DFT results

transition-state theory on HSE06-D3(BJ)//r2SCAN+rVV10 run on amorphous Si3N4 with 4.3 NH2 and 4.3 NH per nm², HfCl4 adsorbed on a full inhibitor layer of butyltrihydroxysilane (bound by Si(nBu)(OH)3 + NH2* → SiC4H11O3* + NH3; 3.4 per nm²), 1.16 nm² cell (remark: not checked against measurements; it binds more strongly between the inhibitors; one patch of a glass that a learned potential made; rates may be too high at low temperature; the slab has a lower form; with estimated vibrations) finished: activation energy for molecular desorption from the Arrhenius equation at 250 °C = 1.04 eV, log10 of the molecular desorption rate constant in s⁻¹ at 150 °C = 6.4, log10 of the molecular desorption rate constant in s⁻¹ at 250 °C = 8.7, log10 of the molecular desorption rate constant in s⁻¹ at 350 °C = 10.4
transition-state theory on HSE06-D3(BJ)//r2SCAN+rVV10 run on a-Al₂O₃ slab with 7.2 surface OH per nm², MoO2Cl2 adsorbed on a full inhibitor layer of ethanol (bound by EtOH + OH* → C2H5O* + H2O; 5.4 per nm²), 1.11 nm² supercell (remark: not checked against measurements; one patch of a glass that a learned potential made; the slab has a lower form; with estimated vibrations) finished: activation energy for molecular desorption from the Arrhenius equation at 400 °C = 0.93 eV, log10 of the molecular desorption rate constant in s⁻¹ at 250 °C = 9.2, log10 of the molecular desorption rate constant in s⁻¹ at 400 °C = 11.2, log10 of the molecular desorption rate constant in s⁻¹ at 550 °C = 12.5
transition-state theory on optB88-vdW//r2SCAN+rVV10 run on bare Mo(110), Mo(CO)6 adsorbed on a full inhibitor layer of methanesulfonic acid (bound by MeSO3H → CH3SO3* + ½ H2; 5.9 per nm²), 1.54 nm² cell (remark: not checked against measurements; with estimated vibrations) finished: activation energy for molecular desorption from the Arrhenius equation at 250 °C = 0.47 eV, log10 of the molecular desorption rate constant in s⁻¹ at 150 °C = 10.8, log10 of the molecular desorption rate constant in s⁻¹ at 250 °C = 11.9, log10 of the molecular desorption rate constant in s⁻¹ at 350 °C = 12.6
transition-state theory on HSE06-D3(BJ)//r2SCAN+rVV10 run on hydroxylated monoclinic ZrO₂(1̄11) facet bearing 4.5 bridging OH groups per square nanometer, MoO2Cl2 adsorbed on a full inhibitor layer of aniline (bound by aniline + OH* → C6H6N* + H2O; 2.3 per nm²), less one molecule per cell,, 1.33 nm² supercell (remark: not checked against measurements; with estimated vibrations) finished: activation energy for molecular desorption from the Arrhenius equation at 400 °C = 2.24 eV, log10 of the molecular desorption rate constant in s⁻¹ at 250 °C = -3.0, log10 of the molecular desorption rate constant in s⁻¹ at 400 °C = 1.9, log10 of the molecular desorption rate constant in s⁻¹ at 550 °C = 4.9
transition-state theory on optB88-vdW//r2SCAN+rVV10 run on clean Ru(0001), bis(ethylcyclopentadienyl)ruthenium adsorbed on a full inhibitor layer of trichloro(propyl)silane (bound by Si(nPr)Cl3 → SiC3H7Cl* + 2 Cl*; 1.3 per nm²), 1.57 nm² supercell (remark: not checked against measurements; with estimated vibrations) finished: activation energy for molecular desorption from the Arrhenius equation at 250 °C = 1.73 eV, log10 of the molecular desorption rate constant in s⁻¹ at 150 °C = -2.2, log10 of the molecular desorption rate constant in s⁻¹ at 250 °C = 1.8, log10 of the molecular desorption rate constant in s⁻¹ at 350 °C = 4.5
transition-state theory on HSE06-D3(BJ)//r2SCAN+rVV10 run on a-HfO₂ slab with 6.7 surface OH per nm², tetrakis(dimethylamido)hafnium adsorbed on a full inhibitor layer of trimethoxy(phenyl)silane (bound by SiPh(OMe)3 + H* → SiC8H11O2* + CH4O; 2.5 per nm²), less one molecule per cell,, 1.19 nm² supercell (remark: not checked against measurements; one patch of a glass that a learned potential made; the reference layer relaxed to a lower form; with estimated vibrations) finished: activation energy for molecular desorption from the Arrhenius equation at 250 °C = 0.94 eV, log10 of the molecular desorption rate constant in s⁻¹ at 150 °C = 7.9, log10 of the molecular desorption rate constant in s⁻¹ at 250 °C = 10.1, log10 of the molecular desorption rate constant in s⁻¹ at 350 °C = 11.5
transition-state theory on HSE06-D3(BJ)//r2SCAN+rVV10 run on a-Ta₂O₅ slab with 4.7 surface OH per nm², bis(ethylcyclopentadienyl)ruthenium adsorbed on a full inhibitor layer of aniline (bound by aniline + OH* → C6H6N* + H2O; 3.9 per nm²), 1.27 nm² supercell (remark: not checked against measurements; one patch of a glass that a learned potential made; the slab has a lower form; with estimated vibrations) finished: activation energy for molecular desorption from the Arrhenius equation at 250 °C = 0.69 eV, log10 of the molecular desorption rate constant in s⁻¹ at 150 °C = 10.1, log10 of the molecular desorption rate constant in s⁻¹ at 250 °C = 11.6, log10 of the molecular desorption rate constant in s⁻¹ at 350 °C = 12.7
transition-state theory on optB88-vdW//r2SCAN+rVV10 run on model SiOCH: methylated a-SiO₂, 2.8 Si-CH₃ nm⁻², 1.4 OH nm⁻², B2H6 adsorbed, 1.45 nm² supercell (remark: not checked against measurements; one patch of a glass that a learned potential made; the slab may have a lower form) finished: activation energy for molecular desorption from the Arrhenius equation at 250 °C = 0.44 eV, log10 of the molecular desorption rate constant in s⁻¹ at 150 °C = 9.5, log10 of the molecular desorption rate constant in s⁻¹ at 250 °C = 10.5, log10 of the molecular desorption rate constant in s⁻¹ at 350 °C = 11.2, log10 of the molecular desorption rate constant in s⁻¹ at 450 °C = 11.6
transition-state theory on rev-vdW-DF2//r2SCAN+rVV10 run on Cu2O(100) with 5.6 bridging OH per nm² (a model of copper's native oxide), (cyclopentadienyl)tris(dimethylamido)hafnium adsorbed, 1.43 nm² cell (remark: not checked against measurements) finished: activation energy for molecular desorption from the Arrhenius equation at 250 °C = 0.86 eV, log10 of the molecular desorption rate constant in s⁻¹ at 150 °C = 9.3, log10 of the molecular desorption rate constant in s⁻¹ at 250 °C = 11.3, log10 of the molecular desorption rate constant in s⁻¹ at 350 °C = 12.6
transition-state theory on rev-vdW-DF2//r2SCAN+rVV10 run on clean W(110), tetraisopropoxohafnium adsorbed on a full inhibitor layer of butanethiol (bound by BuSH → C4H9* + S* + ½ H2; 2.7 per nm²), less one molecule per cell,, 1.48 nm² supercell (remark: not checked against measurements; with estimated vibrations) finished: activation energy for molecular desorption from the Arrhenius equation at 250 °C = 1.77 eV, log10 of the molecular desorption rate constant in s⁻¹ at 150 °C = 1.5, log10 of the molecular desorption rate constant in s⁻¹ at 250 °C = 5.6, log10 of the molecular desorption rate constant in s⁻¹ at 350 °C = 8.3
transition-state theory on optB88-vdW//r2SCAN+rVV10 run on clean Cu(111), tetrakis(ethylmethylamido)hafnium adsorbed on a full inhibitor layer of acetylacetone (enol) (bound by Hacac → C5H7O2* + ½ H2; 2.7 per nm²), less one molecule per cell,, 1.48 nm² supercell (remark: not checked against measurements; with estimated vibrations) finished: activation energy for molecular desorption from the Arrhenius equation at 250 °C = 1.32 eV, log10 of the molecular desorption rate constant in s⁻¹ at 150 °C = 4.7, log10 of the molecular desorption rate constant in s⁻¹ at 250 °C = 7.7, log10 of the molecular desorption rate constant in s⁻¹ at 350 °C = 9.8
transition-state theory on r2SCAN+rVV10 run on clean C54-TiSi₂(001), trichloro(cyclopentadienyl)hafnium adsorbed, 1.57 nm² supercell (remark: not checked against measurements; includes a rearrangement of the surface; the slab has a lower form) finished: activation energy for molecular desorption from the Arrhenius equation at 250 °C = 2.88 eV, log10(ν_des / s⁻¹) for desorption of the intact molecule at 250 °C = 19.4, log10 of the molecular desorption rate constant in s⁻¹ at 150 °C = -15.0, log10 of the molecular desorption rate constant in s⁻¹ at 250 °C = -8.4, log10 of the molecular desorption rate constant in s⁻¹ at 350 °C = -4.0, log10 of the molecular desorption rate constant in s⁻¹ at 450 °C = -0.8
transition-state theory on optB88-vdW//r2SCAN+rVV10 run on clean TiN(100), bis(ethylcyclopentadienyl)ruthenium adsorbed on a full inhibitor layer of hexanethiol (bound by HexSH → C6H13S* + ½ H2; 5.6 per nm²), less one molecule per cell,, 1.78 nm² supercell (remark: not checked against measurements; with estimated vibrations) finished: activation energy for molecular desorption from the Arrhenius equation at 250 °C = 0.78 eV, log10 of the molecular desorption rate constant in s⁻¹ at 150 °C = 9.0, log10 of the molecular desorption rate constant in s⁻¹ at 250 °C = 10.8, log10 of the molecular desorption rate constant in s⁻¹ at 350 °C = 12.0
transition-state theory on rev-vdW-DF2//r2SCAN+rVV10 run on bare Si(100), with buckled dimers (p(2×2)), SiH4 adsorbed, 1.18 nm² cell (remark: this method missed its lab check on desorption) finished: activation energy for molecular desorption from the Arrhenius equation at 250 °C = 0.29 eV, log10 of the molecular desorption rate constant in s⁻¹ at 150 °C = 11.3, log10 of the molecular desorption rate constant in s⁻¹ at 250 °C = 12.0, log10 of the molecular desorption rate constant in s⁻¹ at 350 °C = 12.4, log10 of the molecular desorption rate constant in s⁻¹ at 450 °C = 12.7